First-principles data

r2SCAN meta-GGA run on Au4 Ge1 Mg5 (P4/mmm), neutral Mg vacancy defect (site 2 of 3), 40-atom simulation cell finished: mean outward shift of the defect site's first shell of neighbours = -0.159 Å, largest shift of a host atom = 0.309 Å
MACE-MPA-0+D3(BJ) (machine-learned potential) run on Bi12 O20 Sn1 (I23) finished: bulk modulus = 55 GPa
r2SCAN+SOC run on Ba1 Pd2 Sb1 Sn1 (P21/m), (010) facet, slab thickness = 9.3 Å finished: work function = 3.8 eV
r2SCAN meta-GGA run on Ge6 Lu4 Ru7 (Im-3m), neutral Ru vacancy defect (4-fold site), 34-atom simulation cell finished: density of states within about 0.4 eV of the Fermi level = 0.713 states/eV per atom
GAM run on Co3 Fe1 Ni8 (P-31m), (10-10) facet, slab thickness = 11.0 Å finished: magnetic moment = 1.1 μB/atom
DFT (PBEsol) run on Mg2 Pd1 Sc1 (F-43m), (110) facet, slab thickness = 4.7 Å finished: density of states within about 0.2 eV of the Fermi level = 1.133 states/eV per atom
HSE06 hybrid DFT run on PtNi6Zn2 (C2/m), (100) surface, 11.3 Å film (remark: doubtful) finished: work function = 4.1 eV
DFT-LDA run on low-pressure Mg3BN3, substitutional Pt on the Mg site (3-fold site), 1/24 substitution (remark: doubtful: it includes the strain energy of another functional's geometry) finished: substitution energy = 4.0 eV
DFT (PBEsol) run on L12 Pt3Ag (Pm-3m), Rh substituting for Ag, 1 in 8 finished: substitution energy = -0.2 eV
r2SCAN+SOC run on Ca1 Ge1 Pt2 Si1 (P4/nmm), neutral interstitial Pt, 30-atom cell, chemical potentials of the pure elements finished: formation energy = 1.1 eV
r2SCAN meta-GGA run on Al3 Co1 Ru2 (P-3m1), (11-20) facet, slab thickness = 10.4 Å (remark: doubtful) finished: surface energy = 2.4 J/m2
DD-RSH-CAM run on karrooite (MgTi2O5) (Cmcm), Pd substituting for Ti, 1 in 12 finished: theoretical widest gap near the Fermi level = 5.027 eV, theoretical gap between filled and empty levels = 5.027 eV [expt.: undoped MgTi2O5 (pseudobrookite, Cmcm): band gap 3.4 eV]
N12 run on Al4 La2 Mg1 Zn3 (P-4m2) finished: density of states within about 0.4 eV of the Fermi level = 0.374 states/eV per atom
r2SCAN meta-GGA run on As2 La2 S1 Sc4 (Cm) finished: theoretical band gap = 0.0 eV
PBEsol+DMFT run on Fe1 Ni1 Zn2 (P4mm), neutral Fe-on-Zn antisite defect (next to 4 Ni and 8 Zn), 32-atom simulation cell finished: largest lasting moment of a d shell in the paramagnet = 1.965 μB, largest instantaneous moment of a d shell = 2.392 μB
r2SCAN meta-GGA run on Au1 Cu1 Zr1, (100)-oriented slab, roughly 8 Å in thickness, outermost Au sites occupied by Ag finished: theoretical band gap = 0.0 eV